DFT results

PBEsol predicts that LuVNO (P4/mmm) (biaxial ε∥ = +1.5%, (001) plane) has a largest atomic spin magnetic moment of 2.032 μ_B, an energy relative to the unstrained structure of 6.928 meV/atom and a mean in-plane stress σ∥ (positive = tensile) of 6.603 GPa.

mBJ gives BeAl2SiN4 (I-42m) an electron band mass of 0.41 mₑ.

PBEsol gives stannite CZGeSe (+2% uniaxial deformation along [110]) an energy relative to the unstrained structure of 1.962 meV/atom and a tension-positive uniaxial stress of 1.473 GPa.

mTASK predicts that MgMnSe2 (P-4m2) (+2% biaxial strain in the (001) plane) (remark: doubtful: the cells may be in different spin or electronic states, so their differences needn't come from the stated change) has a largest atomic spin magnetic moment of 4.591 μ_B.

vdW-DF-C09 predicts that ordered Ta3Ga0.5Al0.5 (P-6m2) has an electronic density of states near the Fermi level (within about 0.2 eV) of 1.368 states/eV per atom.

TASK predicts that HfSn3S7Se (R3m) (biaxial ε∥ = -1.6%, (0001) plane) has a calculated VBM–CBM gap of 1.39 eV.

MACE-MPA-0 (machine-learned potential) gives ZrCoGe (Pnma) (biaxial ε∥ = -0.5%, (001) plane) an energy relative to the unstrained structure of 0.590 meV/atom and a mean in-plane stress σ∥ (positive = tensile) of -1.214 GPa.

r2SCAN predicts that Ru6Al4SiGe (C2/m) (-1% uniaxial deformation along [100]) has an electronic density of states near the Fermi level (within about 0.4 eV) of 0.536 states/eV per atom, an energy relative to the unstrained structure of 1.405 meV/atom and a tension-positive uniaxial stress of -3.346 GPa.

PBEsol predicts that YHf2Al4 (I4/mmm) (-0.8% biaxial strain in the (001) plane) has a V/N of 19.6 Å³ per atom.

PET-OMat-S (machine-learned potential) predicts that Ti2FeIr2PdZn2 (P-4m2) has a VRH shear modulus G of 75.20 GPa, an E_VRH of 199.5 GPa, an elastic stiffness constant C11 of 306.1 GPa, an elastic stiffness constant C12 of 105.9 GPa, an elastic stiffness constant C13 of 166.1 GPa and an elastic stiffness constant C33 of 234.5 GPa.

MACE-MPA-0 (machine-learned potential) predicts that YPd5Al4 (P4/mmm) (-0.75% uniaxial deformation along [100]) has a V/N of 15.7 Å³ per atom.

MS-PBEl predicts that La3Cr2N6 (I4/mmm) (spins alternating (100) planes) has a magnetic moment per atom of 0.00 μB/atom.

LDA gives CaAuBi (P6_3mc) (biaxial ε∥ = +1.5%, (0001) plane) an electronic density of states near the Fermi level (within about 0.2 eV) of 0.192 states/eV per atom.

HSE06 predicts that SrMn3O4 (Cmmm) has a calculated VBM–CBM gap of 0.00 eV.

r²SCAN+D4 gives C18H10Cl2O2S2 (P2_1/c) a calculated VBM–CBM gap of 1.29 eV.

r2SCAN predicts that RhBiS (P2_13) (at 3 gigapascals) (remark: doubtful) has an electron band mass of 0.47 mₑ.

LAK gives Zr6CuBi2 (P-62m) an electronic density of states near the Fermi level (within about 0.2 eV) of 0.691 states/eV per atom.

PBEsol gives SrPdP (P63/mmc) a calculated VBM–CBM gap of 0.00 eV.

r2SCAN gives Ba2Ca2PBiS (I4mm) a harmonic average of the effective mass of holes over crystal directions of 0.301 mₑ.

LDA gives CaAgTeBr (R-3m) (fixed CaAgTeI cell) a calculated VBM–CBM gap of 1.77 eV.

r2SCAN predicts that ordered Sn0.5Ge0.5Pb2 (Cm) has a V/N of 37.3 Å³ per atom.

WC gives NaAgMnH6 (F-43m) (remark: without LO-TO splitting) an ω_max(Γ) of 1721 cm-1.

mBEEF gives PuF3 (plutonium(III) fluoride) (P6_3/mmc) a largest atomic spin magnetic moment of 5.051 μ_B.

PBEsol+SOC predicts that NbVSe4 (Pm) (fixed NbMoSe4 cell) has an electronic density of states near the Fermi level (within about 0.2 eV) of 0.585 states/eV per atom, a largest atomic spin magnetic moment of 0.991 μ_B and a maximum magnitude of the site-projected orbital moment of 0.013 μ_B.

GW (G₀W₀@r²SCAN) gives K2SnCl4I2 (I4/mmm) an optical absorption threshold at 10 per micron of 4.945 eV, a reflectance R at λ = 589 nm of 7.613 %, an optical constant n at 589 nm of 1.762, a 589 nm extinction coefficient of 0.000, an optical constant n at 193 nm of 1.924 and a 193 nm extinction coefficient of 0.051.

PBEsol+DMFT predicts that TaNiPt (C2/m) (biaxial ε∥ = +2%, (001) plane) has a calculated VBM–CBM gap of 0.00 eV.

LDA predicts that C6N6Te3 (P2_1/m) (fixed C6N6Se3 cell) has a harmonic average of the effective mass of holes over crystal directions of 0.612 mₑ.

r2SCAN predicts that TiPtNiMg (F-43m) has an electronic density of states near the Fermi level (within about 0.2 eV) of 0.719 states/eV per atom and a mean Fermi velocity ⟨vF⟩ of 3.983 10⁵ m/s.

HSE06 gives Li2CdSiS3Te (Cm) a calculated VBM–CBM gap of 2.65 eV.

r²SCAN+rVV10 predicts that Zr2HfS2Se4 (P3m1) (biaxial ε∥ = -0.75%, (0001) plane) has an ε⊥ (normal to the (0001) plane) of 0.360 %.

PBEsol predicts that BAl3P3As (P3m1) has a S-wave velocity of the polycrystalline material of 4.019 km/s and a θD^el of 501.3 K.

optB86b-vdW predicts that rock-salt ZrN (Fm-3m) (+1.5% shear strain between [001] and [110]) has an electronic density of states near the Fermi level (within about 0.2 eV) of 0.333 states/eV per atom, a mean Fermi velocity ⟨vF⟩ of 10.10 10⁵ m/s, an energy relative to the unstrained structure of 0.875 meV/atom and a tangential stress of 1.631 GPa.